Calculated properties

Formula	Space group	System	Theory	Remark	Result
Sn(C$_2$H$_5$)(CH$_3$)$_3$ + Zn(C$_2$H$_5$)$_2$ → Sn(C$_2$H$_5$)$_2$(CH$_3$)$_2$ + Zn(C$_2$H$_5$)(CH$_3$) ligand-exchange transition state in the gas phase	-	singlet pathway	ωB97X-D3(BJ)	-	absolute value of the imaginary frequency 179 1/cm; length of the additional Sn-Zn bond between the two reactants 2.64 Å; MBO(Sn–Zn) for the additional bond between reactants 1 and 2 0.23; sum of Hirshfeld atomic charges Σq over the fragment from reactant 1 0.00 e
S diffusion along the Σ13 (431)[-111] symmetric tilt grain boundary in fcc Cu	-	-	RPBE	the same calculation in r2SCAN missed its lab check	E$_a$ along [2-57], with any defect formation energy included 1.17 eV
CuAu-I ordered InGaAs2	P-4m2	Be on Ga's site next to a vacancy of As, an ordered alloy, in its lowest form at each charge	DFT-HSE06	a charge isn't stable at this strain; not checked against measurements	ΔE^f (q = +2, E$_F$ = E$_v$, hydrostatic, ΔV/V$_0$ = -1.5%) 72 meV; formation energy at -2% (001) biaxial strain relative to the unstrained crystal, charge state +2, Fermi level at the valence band maximum 220 meV; strain-induced shift in formation energy for the lowest-energy defect orientation, uniaxial stress along tetragonal [100], -1% strain, q = +2, E$_F$ = E$_{VBM}$ 94 meV
gaseous MgCl(NEtMe)⁻	-	doublet, anion of: chloro(ethylmethylamido)magnesium	ωB97X-D3(BJ)	-	ZPVE 2.995 eV
orthorhombic TiSi$_2$	Cmcm	one Ar atom captured by the Ti monovacancy, 10 Si and 2 Ti around the argon atom	DFT-r2SCAN	-	shortest argon-silicon distance 2.61 Å; shortest argon-titanium distance 3.29 Å; Ar–vacancy distance (vacancy on the nearest ideal Ti site) 0.07 Å
amorphous phase of In-Ga-Zn-O with 1:1:2 cation stoichiometry	-	O atom (bonded to 1 In, 2 Ga and 1 Zn; 3.74 Å from the defect) at an O vacancy holding one H (charge -1; as H on metal; the missing O was bonded to 1 In, 1 Ga and 2 Zn; nearest metals In at 1.6 Å, Ga at 1.6 Å, Zn at 2.5 Å, Ga at 2.9 Å and Zn at 2.9 Å)	HSE06 on r2SCAN geometries	such values missed their lab check; a learned potential made the glass; metals trap two of the electrons, and in HSE06 such forms are almost never as stable as charge +1	electric quadrupole coupling constant C_Q of the O-17 nucleus 2.42 MHz
otherwise hydrogen-terminated Si(110) surface	-	band of the symmetric Sn-H stretch of SnH3 bonded to Si (one mode per cell) at the reacting site after the step SnH4(g) → SnH3* + H* (at two bonded surface atoms (bare Si and bare Si)), computational cell 1.3 nm² in area	rev-vdW-DF2	the product may have lower forms	ω$_{harm}$ 1814 1/cm
TaN(001)/a-HfO$_2$/TaN(001) MIM structure with 4.8 added oxygen atoms per nm²	-	O atom (bonded to 2 Hf at 2.01 to 2.18 Å and 1 Ta at 2.03 Å; 2.2 Å from the defect's centre; 2.1 Å into the amorphous HfO2 from the electrode's outer plane) at interstitial H (1.8 Å into the amorphous HfO2 from the electrode's outer plane) in a stack	r2SCAN ΔSCF	atoms' shifts narrowly missed their lab check; one small model of the interface; the stack has a lower, rebuilt form; the shift's zero is unsure by a few tenths of an eV	O 1s core-level shift relative to the mean binding energy 3 to 5.5 Å from the metal in defect-free amorphous HfO$_2$ -0.74 eV
reaction Rh(hfac)(CO)2* → Rh(CF3C(O)CC(CF3)O)(CO)2* + H* on Rh(211) precovered with 1.1 hfac per nm²	-	1.78 nm² cell, hfac: hexafluoroacetylacetonate	optB88-vdW//rev-vdW-DF2	the same calculation in rev-vdW-DF2 missed its lab check on clean surfaces' barriers; a lower path, on which other bonds change too, may exist	activation barrier relative to the adsorbed reactant 1.90 eV; TS energy vs. gas-phase reactant -1.46 eV
tetragonal ZrSiO$_4$	I4$_1$/amd	vacancy–H complex (V$_{O}$–H$_{i}$), charge 0, spin 1/2, about Cs symmetry, nucleus: Zr with 7 O at 2.14 to 2.29 Å, with the most spin	r2SCAN on HSE06 geometries	hardly checked against measurements for such a metal; this charge is never the stable one; the orbital term is left out, and may be large; the isotropic part lacks core polarization; in a test radical the isotropic part was over 25% off the all-electron value	axial hyperfine parameter b of ⁹¹Zr (defined by A∥ = a + 2b) -13.5 MHz
CH$_3$CCH$_3$ adsorbed on the Al-terminated Ni$_2$Al$_3$(10-11) surface	-	-	r2SCAN+rVV10//rev-vdW-DF2	the same calculation in rev-vdW-DF2 missed its lab check	formation energy (reference species: CH$_4$(g), H$_2$(g)) 1.90 eV
amorphous phase of In-Ga-Zn-O with 1:4:1 cation stoichiometry	-	O atom (bonded to 1 In, 1 Ga and 1 Zn at 1.83 to 2.15 Å), defect-free quenched configuration #8	DFT-r2SCAN	such values missed their lab check; a learned potential made the glass	electric quadrupole coupling constant C_Q of the O-17 nucleus 5.02 MHz; asymmetry parameter η of the electric field gradient tensor 0.50
amorphous phase of In-Ga-Zn-O with 5:1:3 cation stoichiometry	-	Zn atom (neighbours O at 1.95, 1.99, 2.01 and 2.01 Å; nearest metal In at 3.07 Å; 2.89 Å from the defect) at an O vacancy (charge +2; the missing O was bonded to 2 In and 1 Ga; nearest metals In at 1.4 Å, In at 2.5 Å, Zn at 2.9 Å, Ga at 3.0 Å and Zn at 3.3 Å)	DFT-r2SCAN	not checked against measurements; a learned potential made the glass; includes a lasting rearrangement of the glass; without the cell's charged background, about 0.2 eV higher per unit of positive charge; with the core hole its sign may differ	initial-state Zn 1s core-level shift (CLS) from the mean Zn binding energy in the defect-free film -0.24 eV; initial-state Zn 1s core-level binding energy shift relative to the same atom in the defect-free structure -0.39 eV
hydroxylated wurtzite ZnO(10-10) (OH_t 3.0 nm⁻², OH_br 3.0 nm⁻², H$_2$O 3.0 nm⁻²)	-	Ti atom (in Cl3Ti; bonded to 3 Cl, and to 2 O of the surface) of the adsorbed product of the step O-H* + TiCl4 → O-TiCl3* + HCl, surface coverage 0.75 nm⁻²	r2SCAN+rVV10	the product may have lower forms	shortest Ti–Cl bond length 2.24 Å; largest bonded Ti–Cl distance 2.38 Å; shortest Ti(adsorbate)–O(surface) bond length 1.71 Å; d$_{max}$(Ti–O) to the surface 2.09 Å; height above the topmost non-hydrogen atom of the adsorbate-free surface 1.1 Å
gaseous GaH2Et	-	name: ethyldihydridogallium	binary-encounter-Bethe (BEB) theory on Hartree-Fock orbitals with an ωB97M-V threshold	this method missed its lab check	peak total electron-impact ionisation cross-section 9.52 Å²
interstitially incorporated Y in H-containing amorphous SiBCN (8% H)	-	charge state +3, E$_F$ at midgap, averaged over the lowest-energy site of each cell	HSE06 on r2SCAN geometries	not checked against measurements; the glass is a bond-switching model; the guest binds to a flaw of the glass in some cells; the glass settled further in some cells	solution energy referenced to the isolated Y atom -5.73 eV
monoclinic ZrO2	P21/c	Ga on Zr's site next to interstitial F, charge -1, spin 1/2, about C1 symmetry, nucleus: O with 3 Zr at 2.05 to 2.11 Å, 4.59 Å from the atom with the most spin	DD-PBE0 on HSE06 geometries	this charge is never the stable one	¹⁷O isotropic hyperfine coupling constant -4.23 MHz; ¹⁷O dipolar hyperfine coupling T (A∥ = a$_{iso}$ + 2T) -3.09 MHz; ¹⁷O quadrupolar coupling constant C$_Q$ -0.77 MHz; net spin within the atom's Voronoi cell 0.018 electrons
reaction CH$_3$CH$_2$CH$_3$* → CH$_3$CH$_2$CH$_2$* + H* on Si-terminated ZrSi$_2$(021) (axes c < a < b)	-	-	r2SCAN+rVV10//rev-vdW-DF2	the same calculation in rev-vdW-DF2 missed its lab check; the barrier may be too low, as DFT didn't follow the whole path	activation barrier relative to the adsorbed reactant 1.35 eV; TS energy vs. gas-phase reactant 1.04 eV
amorphous phase of In-Ga-Zn-O with 2:3:1 cation stoichiometry	-	O atom (bonded to 3 Ga; to 1 In and 2 Ga without the defect; 2.64 Å from the defect) at an O vacancy holding two H (charge 0; as two H on metals; the missing O was bonded to 2 In and 1 Ga; nearest metals Ga at 1.8 Å, In at 2.1 Å, In at 2.5 Å, Ga at 3.0 Å and Zn at 3.0 Å)	DFT-r2SCAN	such values missed their lab check; a learned potential made the glass; the sign means little, as η is near 1	electric quadrupole coupling constant C_Q of the O-17 nucleus 4.47 MHz; asymmetry parameter η of the electric field gradient tensor 0.91
the aqueous cleavage of the Al-O bond of AlF2(H2O)-OAl(OH)2(H2O) (a cluster model of Al2O3) by HF2⁻	-	3 further explicit waters, etchant at 1 mol/L, a path on which the metal first binds the new group	ωB97M-V/SMD//B3LYP-D4	this method missed its lab check; the metal has fewer neighbors than in many solids, so may react far more easily than its film; the metal may hold too few waters; ωB97M-V's barriers on metals are below measured ones; forms with a further bridge, which can be much lower, were left out	electronic part (gas phase) of the Gibbs activation barrier at 25 °C 9.5 kJ mol⁻¹; solvation contribution to the Gibbs free energy of activation (implicit solvent, 25 °C) 34.3 kJ mol⁻¹; ZPE contribution to ΔG‡ at 25 °C -4.8 kJ mol⁻¹; thermal enthalpy component of the free energy barrier at 25 °C -0.8 kJ mol⁻¹; entropic component of the activation free energy (−TΔS, 25 °C) -0.8 kJ mol⁻¹
amorphous phase of In-Ga-Zn-O with 3:2:1 cation stoichiometry	-	O atom (bonded to 2 In and 2 Ga; 2.73 Å from the defect) at an O vacancy holding one H (charge -1; as H on metal; the missing O was bonded to 1 In, 1 Ga and 2 Zn; nearest metals Ga at 1.8 Å, Zn at 2.1 Å, In at 2.4 Å, Zn at 2.7 Å and Ga at 3.2 Å)	DFT-r2SCAN	not checked against measurements; a learned potential made the glass; it may ionize in a larger cell; metals trap two of the electrons, and in HSE06 such forms are almost never as stable as charge +1; without the cell's charged background, about 0.2 eV higher per unit of positive charge; with the core hole its sign may differ	initial-state O 1s core-level shift (CLS) from the mean O binding energy in the defect-free film 0.94 eV; initial-state O 1s core-level binding energy shift relative to the same atom in the defect-free structure 0.19 eV
zinc-blende GaP	F-43m	N on P's site next to interstitial H, charge +1, C3v symmetry, local vibrational mode: the 3rd highest of 4, 2-fold degenerate	DFT-r2SCAN	-	Δω$_{harm}$ (H→D at the defect) -21.8 1/cm; harmonic frequency ratio r = ω(H)/ω(D) for deuterium substitution of the defect's hydrogen 1.050; ν$_{harm}$(¹⁵N) − ν$_{harm}$(¹⁴N) for isotopic substitution of the defect N -12.5 1/cm
HfSiO4	I41/amd	Mn on Si's site, with the pure elements as reservoirs	DFT-HSE06	a hybrid suits this metal reservoir poorly; not checked against measurements	charge-state -2 formation energy (E$_F$ at the VB maximum) 12.47 eV
reaction Cu(dmap)2* → Cu(dmap)* + dmap* on Al-terminated θ-CuAl2(001) precovered with 5.5 C2H5 per nm²	-	1.83 nm² cell, dmap: 1-dimethylamino-2-propoxide	rev-vdW-DF2	the surface itself rearranges; the layer rearranges into a higher form than its reference, and a lower one may exist	Cu-O bond length in the transition state (breaking bond) 3.22 Å; imaginary frequency of the transition state (magnitude, rigid slab) 29 1/cm; total net Bader charge of the adsorbed species in the TS geometry -2.08 e; ZPE correction to E$_a$,fwd 0.01 eV
SiH2CH3 adsorbed on Si-terminated NiSi2(111) precovered with 5.2 CH3 per nm²	-	1.15 nm² cell	rev-vdW-DF2	-	minimum Si(ads)-Si(surf) bond distance 2.37 Å; intra-adsorbate C–H bond length 1.10 Å; intra-adsorbate C–Si bond length 1.88 Å; longest silicon-hydrogen bond length in the adsorbate 1.50 Å
Si vacancy near the interface in a HfO$_2$/SiO$_2$/Si(110) stack	-	at a depth of 4.4 Å in the Si from interface 1, between its upper (110) surface and SiO$_2$, site bound to 4 Si	DFT-r2SCAN	one site in one model; one charge is only metastable; a nearby site is lower; a lower state of another sort isn't counted; the same calculation in HSE06 missed its lab check	+2/+1 trap level above the silicon valence band edge -0.32 eV; +1/0 trap level above the silicon valence band edge -0.09 eV
gaseous Y(C14H26NO2)3 (C14H26NO2 has SMILES COCCN=C(C=C([O-])C(C)(C)C)C(C)(C)C)	-	from the crystalline phase in P21/c with Z$_{prim}$ = 4, hypothetical structure borrowing the Er analogue's packing	rev-vdW-DF2	-	total dipole moment 3.00 D; mean Y-O bond length 2.314 Å; mean Y-N bond length 2.449 Å
InAlP2 (P-4m2) with Mg on 12.5% of the In sites (1.4×10²¹ cm⁻³)	-	ordered alloy, periodic array of neutral dopants, at the undoped r2SCAN lattice, no spin-orbit coupling	DFT-r2SCAN	the same calculation in HSE06 missed its lab check	hole optical mass 0.760 mₑ; ħω_p 1.57 eV
amorphous In2O3	-	O atom (of those within 4 Å) whose 1s level changes most at an O vacancy (charge +2)	LAK with a full core hole on r2SCAN geometries	such values missed their lab check; a learned potential made the glass; some sites aren't minima in HSE06; some sites include a lasting rearrangement of the glass	shift of the intensity-weighted mean energy of the oxygen K-edge absorption from the same atom's defect-free value, averaged across 29 sites -0.08 eV; change in centroid energy of an atom's O K-edge absorption on introducing the defect, lowest of 29 sites -0.54 eV; O K-edge absorption centroid shift relative to the same atom without the defect, maximum over 29 sites 0.30 eV; standard deviation (1σ) of the O K-edge absorption centroid shift over 29 sites 0.23 eV; ΔE$_{centroid}$(O K-edge), defect minus pristine at the same atom, mean of 17 sites bonded to 3 In -0.05 eV; ΔE$_{centroid}$(O K-edge), defect minus pristine at the same atom, mean of 11 sites bonded to 4 In -0.10 eV
near-interface N_O in an a-Al$_2$O$_3$/a-In$_3$GaZn$_2$O$_8$ stack	-	in the amorphous In$_3$GaZn$_2$O$_8$, 2.4 Å away from interface 1	DFT-HSE06	one site in one model; the glass itself may hold the carrier; this method missed its lab check	0/-1 trap level above the valence band edge of amorphous In$_3$GaZn$_2$O$_8$ 2.14 eV
surface-fluorinated monoclinic ZrO$_2$(-111) (F coverage: 18.0 atoms/nm²)	-	reaction Zr(HCOO)3* + F* → Zr vacancy + ZrF(HCOO)3(g) at a top Zr atom (originally bonded to 6 F; already out on the surface, 6.4 Å from its lattice site), with surface reconstruction, 1.33 nm² surface cell	HSE06-D3(BJ)//r2SCAN+rVV10	not checked against measurements; includes a rearrangement of the surface; the surface has many rebuilt forms, and lower ones may exist; the surface is metastable, as it has a lower form	E$_{des}$ of the etch product 3.71 eV
isolated slab with 6 metal-atom layers built from bulk ferroelectric Pca21 ZrO$_2$ in the (100) orientation	-	Ps ∥ c, clean 1×2 surface supercell, 1 Be_Zr and 1 V_O per 51 Å² cell, placed in the central layers	r2SCAN+rVV10	not checked against measurements; the doped film is only metastable; the k-mesh can miss a band edge	ionisation energy on the higher-vacuum-level side 7.58 eV; ionisation potential referenced to the lower of the two faces' vacuum levels 7.37 eV; EA (higher-vacuum-level surface) 3.77 eV; χ (surface with lower E$_{vac}$) 3.56 eV; computed band-gap energy (counting any surface states) 3.81 eV